{"compound": "a-SiO2 with a surface OH coverage of 4.1 per nm²", "system": "reaction O-H* + MoCl5 → O-MoCl4* + HCl at a full inhibitor layer of pivalic acid (bound by tBuCOOH + OH* → C5H9O2* + H2O; 2.8 per nm²), less one molecule per cell,, 10 Pa gas pressure, 1.45 nm² cell", "method": "transition-state theory on HSE06-D3(BJ)//r²SCAN+rVV10", "remark": "not checked against measurements; one patch of a glass that a learned potential made; the slab has a lower form; with estimated vibrations", "Arrhenius activation energy of the reaction from the adsorbed state (400 °C) [eV]": 1.13, "log10 of the rate constant of the reaction from the adsorbed state in s⁻¹ (400 °C)": 4.7, "log10 of the reverse rate constant in s⁻¹ (400 °C)": 8.1, "log10 of the reaction probability per collision (400 °C)": -4.5}
{"compound": "β-Si3N4(0001) with 6.0 Cl and 6.0 NH per nm²", "system": "reaction Cl* + aniline → NHPh* + HCl, 1.50 nm² cell, gas at 10 Pa", "method": "transition-state theory on ωB97M-V//r²SCAN+rVV10", "remark": "r2SCAN+rVV10 missed its lab check on sticking probabilities", "Arrhenius activation energy of the reaction from the adsorbed state (250 °C) [eV]": 1.76, "log10 of the rate constant of the reaction from the adsorbed state in s⁻¹ (250 °C)": -6.4, "log10 of the reverse rate constant in s⁻¹ (250 °C)": -2.9, "log10 of the reaction probability per collision (250 °C)": -19.4}
{"compound": "a-Al2O3 with a surface OH coverage of 7.2 per nm²", "system": "reaction [CH3O3S]* + MoO2Cl2 → Cl* + [CH3O3S]MoO2Cl at a full inhibitor layer of methanesulfonic acid (bound by MeSO3H + OH* → CH3SO3* + H2O; 3.6 per nm²), 10 Pa gas pressure, 1.11 nm² cell", "method": "transition-state theory on optB88-vdW//r²SCAN+rVV10", "remark": "not checked against measurements; from a constrained structure, not a true saddle; one patch of a glass that a learned potential made; the slab has a lower form; the true top may be higher; with estimated vibrations", "Arrhenius activation energy of the reaction from the adsorbed state (400 °C) [eV]": 0.98, "log10 of the rate constant of the reaction from the adsorbed state in s⁻¹ (400 °C)": 5.9, "log10 of the reaction probability per collision (400 °C)": -6.4}